Formula & Symmetry & System & Functional & Remark & Result \\
\hline
SnSi$_{2}$O$_{6}$ & C2/c & (001) facet, film 7.7 angstroms in thickness & DFT (LDA) & doubtful: it includes the strain energy of another functional's geometry & surface energy 2.20 J m⁻² \\
TaSiAs & P4/nmm & Ga substituting for Si, 1-in-8 doping, with +1% equibiaxial strain parallel to (001) & DFT-PBEsol & - & length of lattice vector a 3.516 Å; c lattice constant 7.833 Å; mean distance between the dopant and its 8 nearest neighbours 2.592 Å; per-atom volume change ΔV/V$_{0}$ 0.368 % \\